Crystal & Symmetry & Theory & Real part of the relative permittivity at 633 nm & Imaginary part of the dielectric function at 633 nm \\
\hline
AgCuZn₂ & P4/mmm, tetragonal & r²SCAN & -9.5 & 8.1 \\
Sb₃Sn₈ & R3̄m, rhombohedral & r2SCAN+rVV10 & -38 & 16 \\
AcGa₂Ni & Cmmm, orthorhombic & r²SCAN & -1.8 & 16 \\
La₂Pd₃Zn₆ & P6̄2m, hexagonal & r²SCAN & -12 & 18 \\
HNpSi & Cmcm, orthorhombic & r²SCAN & 4.5 & 15 \\
HfMoPdZr & P4mm, tetragonal & r²SCAN & 1.4 & 23 \\
AlCu₂Pt & F4̄3m, cubic & r²SCAN & -8.0 & 4.8 \\
ClHLu & R3̄m, rhombohedral & r2SCAN+rVV10 & 7.1 & 4.0 \\
In₃LaPd₂ & P6/mmm, hexagonal & r²SCAN & -7.6 & 12 \\
Mo₂W & P3̄m1, trigonal & r²SCAN & 3.5 & 29 \\
LaOTl & P4/nmm, tetragonal & r²SCAN & 0.34 & 17 \\
Au₂Pd₆Si & Amm2, orthorhombic & r²SCAN & -7.7 & 19 \\
Au₃NiY₂ & Pmm2, orthorhombic & r²SCAN & -6.0 & 15 \\
AgMg₅S₆ & C2/m, monoclinic & r²SCAN & 2.7 & 1.7 \\
CaCuSn & Pnma, orthorhombic & r²SCAN & 8.3 & 16 \\
Mg₅Ni₂Sr & Immm, orthorhombic & r²SCAN & -8.1 & 17 \\
ScCoIrSi2 & I-4m2 & r²SCAN & -3.7 & 18 \\
AgCu₉ & Cmmm, orthorhombic & r²SCAN & -10 & 8.0 \\
YZn₃Zr & Cmcm, orthorhombic & r²SCAN & -5.6 & 12 \\
Al₂Cr₃Mn & P4mm, tetragonal & r²SCAN & 9.3 & 22 \\
BaLa₄Te₅ & C2/m, monoclinic & r2SCAN+rVV10 & 0.74 & 3.6 \\
Co₂ZnZr & Fm3̄m, cubic & r²SCAN & 2.3 & 22 \\
BaMg₂Y & P4/mmm, tetragonal & r²SCAN & -2.8 & 11 \\
Bi₂Eu₂OSr₂ & I4/mmm, tetragonal & r2SCAN+rVV10 & 9.7 & 5.1 \\